Simulation summary

RaHfN2 (I-42d) was studied in DD-RSH-CAM with spin-orbit coupling, where its theoretical band-gap energy equals 2.56 eV.

Al₃₅VN₃₆ (P3m1, trigonal) was studied in r2SCAN, where its theoretical band-gap energy equals 1.77 eV.

RbPb26Se26F (Fm-3m) was studied in HSEsol, where its theoretical band-gap energy equals 0.79 eV.

Within GW (G₀W₀@r2SCAN), behierite (TaBO₄) (start: r²SCAN) is found to have a theoretical band-gap energy of 5.62 eV.

Within r2SCAN, Ti₃CN (P3m1, trigonal) is found to have a theoretical band-gap energy of 0.00 eV.

Within HSE06, BeGa2O4 (Pnma) is found to have a theoretical band-gap energy of 5.46 eV.

Within HSE06, YPtNbO₆ (Pna2₁, orthorhombic) is found to have a theoretical band-gap energy of 2.81 eV.

Within HSE06, Tl4TiS4 (P21/c) is found to have a theoretical band-gap energy of 2.94 eV.

HgCd₂Te₃ (Cc, monoclinic) was studied in G0W0 with spin-orbit coupling, where its theoretical band-gap energy equals 0.78 eV.

Within G0W0 with spin-orbit coupling, Mg5Tl2In12Si5As4P20 (I-4) is found to have a theoretical band-gap energy of 0.93 eV.

Within HSE06, NaTlCu₁₂Al₁₆Th₂O₄₈ (Fm3̄, cubic) is found to have a theoretical band-gap energy of 2.71 eV.

Within r2SCAN, Sc₂O₃ (R3̄c, rhombohedral) is found to have a theoretical band-gap energy of 4.75 eV. In the lab, Sc2O3 (Ia-3) shows a band gap of 6.0 eV (approximate).